Q: What does PBEsol give for Bi₂CaHg₂Na₂ in R3̄m (+2% biaxial strain in the (0001) plane)?
A: The electronic DOS in a window of about ±0.2 eV centered on the Fermi energy is 0.328 states/eV per atom and the mean in-plane normal stress in the tension-positive convention is 1.366 GPa.

Task: estimate the SCAN result for Y2Co3RuGe4 in P-4m2 (remark: doubtful).
Answer: electronic DOS in a window of about ±0.2 eV centered on the Fermi energy 0.451 states/eV per atom